{"compound": "trigonal cobalt oxide (Co5O8)", "space_group": "P-3m1", "method": "r²SCAN+U+rVV10", "bulk modulus K [GPa]": 118}
{"compound": "monoclinic thallium scandium oxide (TlSc5O8)", "space_group": "C2/m", "method": "r²SCAN", "bulk modulus K [GPa]": 103}
{"compound": "triclinic scandium tantalum sulfide (Sc3Ta2S10)", "space_group": "P-1", "method": "r²SCAN+D4", "bulk modulus K [GPa]": 36}
{"compound": "triclinic H2BPO5", "space_group": "P1", "method": "r²SCAN+rVV10", "bulk modulus K [GPa]": 45}
{"compound": "orthorhombic Ba3B2N4", "space_group": "P212121", "method": "r²SCAN", "bulk modulus K [GPa]": 59}
{"compound": "hexagonal titanium chromium aluminum carbide (Ti2Cr2AlC3)", "space_group": "P63/mmc", "method": "r²SCAN", "bulk modulus K [GPa]": 183}
{"compound": "tetragonal chromium zirconium nitride (Cr4ZrN5)", "space_group": "I4/m", "method": "r²SCAN", "bulk modulus K [GPa]": 244}
{"compound": "orthorhombic gadolinium hafnium tantalum oxide (GdHfTaO6)", "space_group": "Pna21", "method": "r²SCAN", "bulk modulus K [GPa]": 182}
{"compound": "perovskite NdScO3", "method": "r²SCAN", "bulk modulus K [GPa]": 174}
{"compound": "monoclinic titanium tungsten aluminum silicide (Ti3WAl2Si6)", "space_group": "Cm", "method": "r²SCAN", "bulk modulus K [GPa]": 149}
{"compound": "Rb2SrTi2O6", "space_group": "I4/mmm", "method": "r²SCAN", "bulk modulus K [GPa]": 79}
{"compound": "orthorhombic cesium copper niobium telluride (Cs2CuNbTe4)", "space_group": "Fddd", "method": "r²SCAN", "bulk modulus K [GPa]": 14}
{"compound": "tetragonal Ni5Sn12 intermetallic", "space_group": "P4/mmm", "method": "r²SCAN", "bulk modulus K [GPa]": 84}
{"compound": "orthorhombic Be3PON3", "space_group": "Cmc21", "method": "r²SCAN+rVV10", "bulk modulus K [GPa]": 231}
{"compound": "triclinic lutetium zirconium carbide (Lu2Zr11C12)", "space_group": "P-1", "method": "r²SCAN", "bulk modulus K [GPa]": 197}
{"compound": "Hg(NO3)I", "space_group": "Pnma", "method": "r²SCAN+D4", "bulk modulus K [GPa]": 14}